First-principles data

When Hf2ZnIn (P4/mmm) is calculated with r²SCAN, the EFG V_zz (Hf) is 9.24 ×10²¹ V/m², the asymmetry parameter η of the Hf EFG tensor is 0.00, the magnitude of e²qQ/h at the Hf site is 753 MHz, the highest zero-field quadrupole resonance frequency of the Hf nuclei is 161 MHz, the EFG V_zz (Zn) is -4.78 ×10²¹ V/m² and the asymmetry parameter η of the Zn EFG tensor is 0.00.
We ran HSE06 on LiIO2F2 (Cmcm) and found that its computed direct gap E_g^dir is 5.97 eV, its computed fundamental gap including spin–orbit effects is 5.70 eV and its computed spin-orbit-corrected direct band-gap energy is 5.89 eV.
We ran r²SCAN on BaLaZn10 (Pmmm) and found that its density of states at the Fermi level is 0.35 per eV per atom.
We ran r²SCAN on Sc4GaO (Cmcm) and found that its interband contribution to ε_2 at 0.5 eV is 44, its interband contribution to ε_2 at 0.75 eV is 24, its interband contribution to ε_2 at 1 eV is 22, its interband contribution to ε_2 at 1.25 eV is 18, its interband contribution to ε_2 at 1.5 eV is 20 and its interband contribution to ε_2 at 2 eV is 19.
We ran r2SCAN+U on Li2NiMn2TiO8 (C2/m) and found that its electron effective mass along b is 1.3 mₑ, its effective mass of electrons at an angle of 5° to the crystallographic a axis is 5.3 mₑ and its electron mass 5° off the ab-plane normal is 22 mₑ.
When Y3Pt4Al7 (C2/m) is calculated with r²SCAN, the shear modulus μ is 51.7 GPa, the Young's modulus E is 136 GPa, the Poisson's coefficient ν is 0.32, the D_calc is 8.04 g/cc, the bulk modulus (K) is 122 GPa and the A^U is 0.39.
When Rb2Mn2US6 (C2/m) is calculated with r2SCAN+rVV10, the magnetic moment at the Mn site is 4.02 μB and the magnetic moment at the U site is 1.42 μB.
We ran r²SCAN on Sr6Mg7 (R-3m) and found that its unscreened free-electron (Drude) plasma energy is 3.31 eV, its lowest unscreened intraband plasma energy over electric-field directions is 3.16 eV, its lowest plasmon frequency is 9.00 eV, its negative of the ratio of the real to the imaginary part of the permittivity at 633 nm is 1.9, its solar absorptance of an opaque sample is 24 % and its daylight transmittance of a 10 nm film is 51 %.
When K2RhCl2F4 (I4/mmm) is calculated with r2SCAN shifted to the HSE06 gap, the computed optical absorption onset relative to E_g is 0.33 eV, the photon energy hν at the 10 per micron onset of direct absorption is 5.11 eV, the 589 nm absorption coefficient due to k-conserving transitions is 0.44 per μm and the ideal solar cell efficiency η (thickness L = 0.5 μm, direct absorption) is 6.1 %.
When Fe6O7F5 (Pm) is calculated with HSE06, the computed direct gap E_g^dir is 2.09 eV.
We ran r²SCAN on Ti2Pd3Pt3 (P63/mmc) and found that its 3d orbital population per Ti atom (occupied states) is 2.7, its centre of gravity of the occupied Ti 3d states with respect to the Fermi energy is -2.91 eV, its 4d orbital population per Pd atom (occupied states) is 9.3, its centre of gravity of the occupied Pd 4d states with respect to the Fermi energy is -3.38 eV, its 5d orbital population per Pt atom (occupied states) is 8.9 and its centre of gravity of the occupied Pt 5d states with respect to the Fermi energy is -3.81 eV.
We ran r2SCAN+rVV10 on Rb2TbHoTe4 (P2/m) and found that its avg. Bader charge (Rb) is 0.77 e, its avg. Bader charge (Tb) is 1.79 e, its avg. Bader charge (Ho) is 1.81 e and its avg. Bader charge (Te) is -1.29 e.
We ran r²SCAN on Ti4Rh3Pd2 (C2/m) and found that its EFG V_zz (Pd) is 7.96 ×10²¹ V/m², its asymmetry parameter η of the Pd EFG tensor is 0.49, its magnitude of e²qQ/h at the Pd site is 127 MHz and its highest zero-field quadrupole resonance frequency of the Pd nuclei is 36.6 MHz.
We ran r²SCAN on Mg2MnIr5B2 (P4/mbm) and found that its magnitude of the Mn spin magnetic moment with spin-orbit coupling is 3.41 μB.
We ran r²SCAN on YMgNiZn (F-43m) and found that its density of states at the Fermi level is 0.53 per eV per atom.
When the 119Sn Mössbauer spectrum of Sn2VI6 (C2/m) is calculated with r2SCAN+rVV10, the Sn Mössbauer shift δ (w.r.t. CaSnO3 or SnO2) is 4.04 mm/s, the Sn Mössbauer ΔE_Q is -0.12 mm/s, the EFG V_zz (Sn) is 1.39 ×10²¹ V/m² and the asymmetry parameter η of the Sn EFG tensor is 0.48.
We ran r2SCAN+rVV10 on C14H19N2O2 (Cc) and found that its mean Bader basin volume V_Bader of C is 9.3 Å^3, its mean Bader basin volume V_Bader of H is 6.7 Å^3, its mean Bader basin volume V_Bader of O is 16.8 Å^3 and its mean Bader basin volume V_Bader of N is 11.3 Å^3.
When NaMo3Se3 (P63/m) is calculated with r²SCAN, the real permittivity ε′ at 633 nm is 17 and the Im(ε) at 633 nm is 4.1.
When Yb5Ru2O12 (C2/m) is calculated with r²SCAN, the Ru–O nearest-neighbor distance is 1.92 Å and the Yb–O nearest-neighbor distance is 2.20 Å.
When FeNbTe3 (P21/m) is calculated with r2SCAN+rVV10, the ∂E_g/∂p is -46.5 meV/GPa, the computed change in band gap per unit volumetric strain is 1.15 eV, the computed volume deformation potential of the minimum direct band gap is 1.43 eV, the log-log slope of magnetic moment versus volume is 0.63 and the bulk modulus (K) is 24.8 GPa.
When YScSe2 (R3m) is calculated with r²SCAN, the 4d orbital population per Y atom (occupied states) is 2.2, the 3d orbital population per Sc atom (occupied states) is 2.0, the centre of gravity of the occupied Sc 3d states with respect to the Fermi energy is -2.71 eV, the 4p orbital population per Se atom (occupied states) is 4.6 and the centre of gravity of the occupied Se 4p states with respect to the Fermi energy is -5.04 eV.
When Sr2NiBr6 (P21/c) is calculated with r2SCAN+U+rVV10, the electron effective mass along b is 12 mₑ and the electron effective mass along a is 50 mₑ.
When La2NiIrB2N2 (P-4m2) is calculated with r²SCAN, the B–N nearest-neighbor distance is 1.48 Å, the Ir–B nearest-neighbor distance is 2.19 Å, the Ni–B nearest-neighbor distance is 2.19 Å and the La–N nearest-neighbor distance is 2.55 Å.
When BaPtAg (P-6m2) is calculated with r²SCAN, the enthalpy of formation is -0.51 eV per atom.